Within HSE06 on r2SCAN geometries, a Zn atom (bonded to 4 O; 2.62 Å from the defect) at interstitial H (charge -1; as a hydroxyl; nearest metals Ga at 2.4 Å, Zn at 2.6 Å, In at 2.8 Å, Ga at 3.1 Å and Zn at 3.3 Å) in amorphous-phase InGaZnO4 (remark: such values missed their lab check; a learned potential made the glass; metals trap two of the electrons, and in HSE06 such forms are almost never as stable as charge +1; includes a lasting rearrangement of the glass) is found to have a C_Q (e²qQ/h) of ⁶⁷Zn of 11.6 MHz. A surface O atom (bonded to 3 In, and to Si of the adsorbate; 0.2 Å above the adsorbate-free surface's top heavy atom) beside reacted SiMe3Cl (split into C3H9Si (on O) and Cl (on In)) on bare bixbyite In2O3(111) (coverage 0.56 per nm²) was studied in r2SCAN on r2SCAN+rVV10 geometries (remark: other products may be lower), where its ground-state partial charge on O from Bader analysis equals -1.47 e and its Bader charge on O in the core-hole state, including the charge of the hole equals -0.91 e.